Computed values

Compound, Symmetry, Method, Result
BaPdAl4, Pmma, DFT-r2SCAN, ħω_p 3.34 eV; root mean square (RMS) electron velocity on the Fermi surface 5.95 ×10⁵ m/s; ρ0λ product 27.1 ×10⁻¹⁶ Ω m²; smallest intraband plasma frequency 2.92 eV; maximum plasma frequency 3.69 eV; figure of merit ρλ along the optimal transport axis 21.0 ×10⁻¹⁶ Ω m²
Sc7Sb, Fm-3m, DFT-r2SCAN, ħω_p 2.37 eV; root mean square (RMS) electron velocity on the Fermi surface 2.26 ×10⁵ m/s; ρ0λ product 22.0 ×10⁻¹⁶ Ω m²; spin polarization of the current 32 %
Fe2MnGa, No. 71, DFT-r2SCAN, ħω_p 5.42 eV; root mean square (RMS) electron velocity on the Fermi surface 4.90 ×10⁵ m/s; ρ0λ product 10.8 ×10⁻¹⁶ Ω m²; smallest intraband plasma frequency 5.38 eV; maximum plasma frequency 5.48 eV; figure of merit ρλ along the optimal transport axis 10.0 ×10⁻¹⁶ Ω m²
BaTl2Sb, P4mm, r2SCAN+rVV10, ħω_p 3.02 eV; root mean square (RMS) electron velocity on the Fermi surface 6.85 ×10⁵ m/s; ρ0λ product 39.2 ×10⁻¹⁶ Ω m²; smallest intraband plasma frequency 1.26 eV; maximum plasma frequency 3.59 eV; figure of merit ρλ along the optimal transport axis 28.7 ×10⁻¹⁶ Ω m²
Sc2Hf3TiN6, No. 12, DFT-r2SCAN, ħω_p 5.26 eV; root mean square (RMS) electron velocity on the Fermi surface 6.67 ×10⁵ m/s; ρ0λ product 12.5 ×10⁻¹⁶ Ω m²; smallest intraband plasma frequency 4.46 eV; maximum plasma frequency 6.02 eV; figure of merit ρλ along the optimal transport axis 10.0 ×10⁻¹⁶ Ω m²
CaRh2GaSi, No. 129, DFT-r2SCAN, ħω_p 4.51 eV; root mean square (RMS) electron velocity on the Fermi surface 6.39 ×10⁵ m/s; ρ0λ product 16.0 ×10⁻¹⁶ Ω m²; smallest intraband plasma frequency 3.94 eV; maximum plasma frequency 4.77 eV; figure of merit ρλ along the optimal transport axis 13.9 ×10⁻¹⁶ Ω m²
YIr12B6, No. 166, DFT-r2SCAN, ħω_p 2.67 eV; root mean square (RMS) electron velocity on the Fermi surface 2.17 ×10⁵ m/s; ρ0λ product 16.7 ×10⁻¹⁶ Ω m²; smallest intraband plasma frequency 2.64 eV; maximum plasma frequency 2.73 eV; figure of merit ρλ along the optimal transport axis 16.0 ×10⁻¹⁶ Ω m²
KLiIrBr6, P-31c, r2SCAN+rVV10, ħω_p 0.22 eV; root mean square (RMS) electron velocity on the Fermi surface 0.51 ×10⁵ m/s; ρ0λ product 551 ×10⁻¹⁶ Ω m²; smallest intraband plasma frequency 0.19 eV; maximum plasma frequency 0.23 eV; figure of merit ρλ along the optimal transport axis 507 ×10⁻¹⁶ Ω m²
6H-Ba3LuIr2O9, -, DFT-r2SCAN, ħω_p 0.66 eV; root mean square (RMS) electron velocity on the Fermi surface 1.02 ×10⁵ m/s; ρ0λ product 122 ×10⁻¹⁶ Ω m²; smallest intraband plasma frequency 0.62 eV; maximum plasma frequency 0.75 eV; figure of merit ρλ along the optimal transport axis 105 ×10⁻¹⁶ Ω m²
YScMgAg, P4mm, DFT-r2SCAN, ħω_p 3.68 eV; root mean square (RMS) electron velocity on the Fermi surface 3.73 ×10⁵ m/s; ρ0λ product 14.3 ×10⁻¹⁶ Ω m²; smallest intraband plasma frequency 2.78 eV; maximum plasma frequency 4.05 eV; figure of merit ρλ along the optimal transport axis 11.9 ×10⁻¹⁶ Ω m²
Pd3Cu2Zn, No. 123, DFT-r2SCAN, ħω_p 5.92 eV; root mean square (RMS) electron velocity on the Fermi surface 9.37 ×10⁵ m/s; ρ0λ product 13.3 ×10⁻¹⁶ Ω m²; smallest intraband plasma frequency 5.83 eV; maximum plasma frequency 5.96 eV; figure of merit ρλ along the optimal transport axis 13.0 ×10⁻¹⁶ Ω m²
YV2Co10, No. 71, DFT-r2SCAN, ħω_p 2.34 eV; root mean square (RMS) electron velocity on the Fermi surface 1.80 ×10⁵ m/s; ρ0λ product 19.1 ×10⁻¹⁶ Ω m²; smallest intraband plasma frequency 2.09 eV; maximum plasma frequency 2.65 eV; figure of merit ρλ along the optimal transport axis 16.3 ×10⁻¹⁶ Ω m²
ScTiRh6, No. 123, DFT-r2SCAN, ħω_p 5.60 eV; root mean square (RMS) electron velocity on the Fermi surface 4.40 ×10⁵ m/s; ρ0λ product 7.70 ×10⁻¹⁶ Ω m²; smallest intraband plasma frequency 5.22 eV; maximum plasma frequency 5.77 eV; figure of merit ρλ along the optimal transport axis 7.34 ×10⁻¹⁶ Ω m²
Y2CrNiSi2C, No. 8, DFT-r2SCAN, ħω_p 2.26 eV; root mean square (RMS) electron velocity on the Fermi surface 2.63 ×10⁵ m/s; ρ0λ product 26.8 ×10⁻¹⁶ Ω m²; smallest intraband plasma frequency 1.96 eV; maximum plasma frequency 2.44 eV; figure of merit ρλ along the optimal transport axis 22.4 ×10⁻¹⁶ Ω m²
Ba2Pd4Ga3Sn, No. 115, DFT-r2SCAN, ħω_p 4.25 eV; root mean square (RMS) electron velocity on the Fermi surface 5.43 ×10⁵ m/s; ρ0λ product 15.7 ×10⁻¹⁶ Ω m²; smallest intraband plasma frequency 2.69 eV; maximum plasma frequency 4.85 eV; figure of merit ρλ along the optimal transport axis 12.0 ×10⁻¹⁶ Ω m²
Ca2Os3B5, No. 5, DFT-r2SCAN, ħω_p 2.60 eV; root mean square (RMS) electron velocity on the Fermi surface 3.26 ×10⁵ m/s; ρ0λ product 25.8 ×10⁻¹⁶ Ω m²; smallest intraband plasma frequency 1.99 eV; maximum plasma frequency 2.88 eV; figure of merit ρλ along the optimal transport axis 21.1 ×10⁻¹⁶ Ω m²
Y2Ir3PtSi4, No. 115, DFT-r2SCAN, ħω_p 4.08 eV; root mean square (RMS) electron velocity on the Fermi surface 5.67 ×10⁵ m/s; ρ0λ product 17.1 ×10⁻¹⁶ Ω m²; smallest intraband plasma frequency 2.41 eV; maximum plasma frequency 4.70 eV; figure of merit ρλ along the optimal transport axis 12.9 ×10⁻¹⁶ Ω m²
BaAlGe, P63/mmc, DFT-r2SCAN, ħω_p 3.31 eV; root mean square (RMS) electron velocity on the Fermi surface 5.09 ×10⁵ m/s; ρ0λ product 23.3 ×10⁻¹⁶ Ω m²; smallest intraband plasma frequency 2.15 eV; maximum plasma frequency 3.75 eV; figure of merit ρλ along the optimal transport axis 18.2 ×10⁻¹⁶ Ω m²
SrAg4As2, No. 166, DFT-r2SCAN, ħω_p 1.35 eV; root mean square (RMS) electron velocity on the Fermi surface 4.25 ×10⁵ m/s; ρ0λ product 121 ×10⁻¹⁶ Ω m²; smallest intraband plasma frequency 1.34 eV; maximum plasma frequency 1.36 eV; figure of merit ρλ along the optimal transport axis 112 ×10⁻¹⁶ Ω m²
Mg2HfPd3, Cmmm, DFT-r2SCAN, ħω_p 5.04 eV; root mean square (RMS) electron velocity on the Fermi surface 6.10 ×10⁵ m/s; ρ0λ product 12.4 ×10⁻¹⁶ Ω m²; smallest intraband plasma frequency 4.80 eV; maximum plasma frequency 5.27 eV; figure of merit ρλ along the optimal transport axis 11.6 ×10⁻¹⁶ Ω m²
Zr3Fe2Co, Cmmm, DFT-r2SCAN, ħω_p 4.93 eV; root mean square (RMS) electron velocity on the Fermi surface 4.90 ×10⁵ m/s; ρ0λ product 10.8 ×10⁻¹⁶ Ω m²; smallest intraband plasma frequency 4.59 eV; maximum plasma frequency 5.19 eV; figure of merit ρλ along the optimal transport axis 9.54 ×10⁻¹⁶ Ω m²
CaPd2Cu3, No. 191, DFT-r2SCAN, ħω_p 5.28 eV; root mean square (RMS) electron velocity on the Fermi surface 7.46 ×10⁵ m/s; ρ0λ product 13.7 ×10⁻¹⁶ Ω m²; smallest intraband plasma frequency 5.25 eV; maximum plasma frequency 5.33 eV; figure of merit ρλ along the optimal transport axis 13.6 ×10⁻¹⁶ Ω m²
Y2PdAu8, Immm, DFT-r2SCAN, ħω_p 4.34 eV; root mean square (RMS) electron velocity on the Fermi surface 6.01 ×10⁵ m/s; ρ0λ product 16.6 ×10⁻¹⁶ Ω m²; smallest intraband plasma frequency 4.21 eV; maximum plasma frequency 4.49 eV; figure of merit ρλ along the optimal transport axis 16.5 ×10⁻¹⁶ Ω m²
Sr2Pt4Ga3Sb, No. 115, DFT-r2SCAN, ħω_p 4.22 eV; root mean square (RMS) electron velocity on the Fermi surface 6.19 ×10⁵ m/s; ρ0λ product 18.2 ×10⁻¹⁶ Ω m²; smallest intraband plasma frequency 2.43 eV; maximum plasma frequency 4.88 eV; figure of merit ρλ along the optimal transport axis 13.8 ×10⁻¹⁶ Ω m²